Computed values

Fe4YZn (F-43m); r2SCAN; absorption of a small sphere in water (400 to 700 nm) 17 μm²/μm³; absorption of a small sphere in water (700 to 1350 nm) 4.6 μm²/μm³
Al3Au4Zr (R-3m); r2SCAN; absorption of a small sphere in water (400 to 700 nm) 13 μm²/μm³; absorption of a small sphere in water (700 to 1350 nm) 4.3 μm²/μm³
CaSb2Zr (R-3m); r2SCAN+rVV10; absorption of a small sphere in water (400 to 700 nm) 14 μm²/μm³; absorption of a small sphere in water (700 to 1350 nm) 6.3 μm²/μm³
Ca2Ga4Ni5 (Fmmm); r2SCAN; absorption of a small sphere in water (400 to 700 nm) 23 μm²/μm³; absorption of a small sphere in water (700 to 1350 nm) 5.3 μm²/μm³
LaPt3Cu2 (P6/mmm); r2SCAN; absorption of a small sphere in water (400 to 700 nm) 16 μm²/μm³; absorption of a small sphere in water (700 to 1350 nm) 4.0 μm²/μm³
CoDy2Ga8 (P4/mmm); r2SCAN; absorption of a small sphere in water (400 to 700 nm) 11 μm²/μm³; absorption of a small sphere in water (700 to 1350 nm) 3.9 μm²/μm³
Mn2PdTi3 (P4/mmm); r2SCAN; absorption of a small sphere in water (400 to 700 nm) 8.4 μm²/μm³; absorption of a small sphere in water (700 to 1350 nm) 3.4 μm²/μm³
Pd7SnTe2 (I4/mmm); r2SCAN; absorption of a small sphere in water (400 to 700 nm) 26 μm²/μm³; absorption of a small sphere in water (700 to 1350 nm) 5.4 μm²/μm³
Ge3MoNb4 (I4/mcm); r2SCAN; absorption of a small sphere in water (400 to 700 nm) 12 μm²/μm³; absorption of a small sphere in water (700 to 1350 nm) 3.9 μm²/μm³
Ti2Ni-type CoHf2; r2SCAN; absorption of a small sphere in water (400 to 700 nm) 12 μm²/μm³; absorption of a small sphere in water (700 to 1350 nm) 4.4 μm²/μm³
Al2SrZn3 (Cmcm); r2SCAN; absorption of a small sphere in water (400 to 700 nm) 9.6 μm²/μm³; absorption of a small sphere in water (700 to 1350 nm) 3.1 μm²/μm³
Au2Al (Cmc21); r2SCAN; absorption of a small sphere in water (400 to 700 nm) 11 μm²/μm³; absorption of a small sphere in water (700 to 1350 nm) 2.4 μm²/μm³
BaFNb4O5 (P4/mmm); r2SCAN; absorption of a small sphere in water (400 to 700 nm) 19 μm²/μm³; absorption of a small sphere in water (700 to 1350 nm) 6.4 μm²/μm³
Al2Pd5Y2Zr (P4/mbm); r2SCAN; absorption of a small sphere in water (400 to 700 nm) 24 μm²/μm³; absorption of a small sphere in water (700 to 1350 nm) 7.0 μm²/μm³
PtAuAl2 (P4mm); r2SCAN; absorption of a small sphere in water (400 to 700 nm) 12 μm²/μm³; absorption of a small sphere in water (700 to 1350 nm) 7.0 μm²/μm³
Te3Zr2 (R-3); r2SCAN+rVV10; absorption of a small sphere in water (400 to 700 nm) 15 μm²/μm³; absorption of a small sphere in water (700 to 1350 nm) 8.3 μm²/μm³
GaMg12Pd6 (R-3); r2SCAN; absorption of a small sphere in water (400 to 700 nm) 23 μm²/μm³; absorption of a small sphere in water (700 to 1350 nm) 3.0 μm²/μm³
CaMgZn (P-62m); r2SCAN; absorption of a small sphere in water (400 to 700 nm) 22 μm²/μm³; absorption of a small sphere in water (700 to 1350 nm) 4.4 μm²/μm³
Ca3Zn (Pnma); r2SCAN; absorption of a small sphere in water (400 to 700 nm) 70 μm²/μm³; absorption of a small sphere in water (700 to 1350 nm) 4.9 μm²/μm³
Ca2Ge4Pt3 (Cmce); r2SCAN; absorption of a small sphere in water (400 to 700 nm) 20 μm²/μm³; absorption of a small sphere in water (700 to 1350 nm) 5.3 μm²/μm³
PtS2Se3Y6 (C2/m); r2SCAN; absorption of a small sphere in water (400 to 700 nm) 31 μm²/μm³; absorption of a small sphere in water (700 to 1350 nm) 10 μm²/μm³
PdAg5Au6 (C2/m); r2SCAN; absorption of a small sphere in water (400 to 700 nm) 35 μm²/μm³; absorption of a small sphere in water (700 to 1350 nm) 1.8 μm²/μm³
Al2Au8Ge (C2/m); r2SCAN; absorption of a small sphere in water (400 to 700 nm) 15 μm²/μm³; absorption of a small sphere in water (700 to 1350 nm) 2.5 μm²/μm³
GeIr2SiSr (I4mm); r2SCAN; absorption of a small sphere in water (400 to 700 nm) 16 μm²/μm³; absorption of a small sphere in water (700 to 1350 nm) 6.7 μm²/μm³